{"formula": "a-Ti₀.₇Si₀.₁₅Ge₀.₀₉La₀.₀₆O₁.₉₇", "xc": "r²SCAN+rVV10", "remark": "a learned potential made the glass", "ε∞": 4.51, "static dielectric constant (electronic + ionic)": 21.0}
{"formula": "a-Sn₀.₅₄Zn₀.₃₁Zr₀.₀₈In₀.₀₇O₁.₆₅₅", "xc": "r²SCAN+rVV10", "remark": "a learned potential made the glass", "ε∞": 4.26, "static dielectric constant (electronic + ionic)": 16.8}
{"formula": "amorphous Si55Y36Ca9 oxide", "xc": "r²SCAN+rVV10", "remark": "a learned potential made the glass", "ε∞": 2.92, "static dielectric constant (electronic + ionic)": 9.49}
{"formula": "a-La₀.₅Hf₀.₄Bi₀.₁O₁.₇", "xc": "r²SCAN+rVV10", "remark": "a learned potential made the glass", "ε∞": 4.39, "static dielectric constant (electronic + ionic)": 23.8}
{"formula": "a-SiAlOxNy (Si:Al = 60:40, O:N = 68:32)", "xc": "r²SCAN+rVV10", "remark": "a learned potential made the glass", "ε∞": 2.96, "static dielectric constant (electronic + ionic)": 6.81}
{"formula": "a-B-N-H (46 at.% N and 8 at.% H, balance B, ρ = 2.975 g/cm³)", "xc": "r²SCAN+rVV10", "remark": "a learned potential made the glass; the glass is under strong stress", "ε∞": 4.74, "static dielectric constant (electronic + ionic)": 8.41}
{"formula": "a-Si₀.₅₁Ca₀.₃₁P₀.₁₈O₁.₇₈", "xc": "r²SCAN+rVV10", "remark": "a learned potential made the glass", "ε∞": 2.44, "static dielectric constant (electronic + ionic)": 6.66}
{"formula": "a-Ge₀.₂₁Sb₀.₀₆Se₀.₇₃", "xc": "r²SCAN+rVV10", "remark": "a learned potential made the glass", "ε∞": 7.19, "static dielectric constant (electronic + ionic)": 11.4}
{"formula": "amorphous Ta59Sr18Zr18Si5 oxide", "xc": "r²SCAN+rVV10", "remark": "a learned potential made the glass", "ε∞": 3.92, "static dielectric constant (electronic + ionic)": 17.7}
{"formula": "a-Al₀.₇₁B₀.₂₉O₁.₅", "xc": "r²SCAN+rVV10", "remark": "a learned potential made the glass", "ε∞": 2.70, "static dielectric constant (electronic + ionic)": 7.34}
{"formula": "a-In₀.₃₅Zn₀.₂₅Ge₀.₂₁Sn₀.₁₉O₁.₅₇₅", "xc": "r²SCAN+rVV10", "remark": "a learned potential made the glass", "ε∞": 4.09, "static dielectric constant (electronic + ionic)": 13.9}
{"formula": "a-Sn₀.₅₂In₀.₃₈Zn₀.₁O₁.₇₁", "xc": "r²SCAN+rVV10", "remark": "a learned potential made the glass", "ε∞": 4.40, "static dielectric constant (electronic + ionic)": 17.5}
{"formula": "a-AlSiOxNy (Al:Si = 65:35, O:N = 50:50)", "xc": "r²SCAN+rVV10", "remark": "a learned potential made the glass", "ε∞": 3.42, "static dielectric constant (electronic + ionic)": 8.86}
{"formula": "amorphous La70Hf30 oxide", "xc": "r²SCAN+rVV10", "remark": "a learned potential made the glass", "ε∞": 4.28, "static dielectric constant (electronic + ionic)": 25.9}
{"formula": "a-Zn₀.₅₃Hf₀.₁₇Sn₀.₁₆In₀.₁₄O₁.₄", "xc": "r²SCAN+rVV10", "remark": "a learned potential made the glass", "ε∞": 4.28, "static dielectric constant (electronic + ionic)": 16.7}
{"formula": "a-Sb₀.₄₇Te₀.₂₄Se₀.₂₉", "xc": "r²SCAN+rVV10", "remark": "a learned potential made the glass", "ε∞": 16.5, "static dielectric constant (electronic + ionic)": 43.4}